First-principles data

When the H$_3$PO$_4$-aided reaction of Si(NHSiH$_3$)$_2$(NH$_2$)-NH$_2$ (SiN cluster model) with liquid water to break the Si-N bond (3 added explicit waters, c(etchant) = 1 mol/L, along the associative path) is calculated with ωB97M-V/SMD//B3LYP-D4 (remark: this method missed its lab check), the electronic energy of the product complex relative to the isolated reactants is -141.0 kJ mol⁻¹.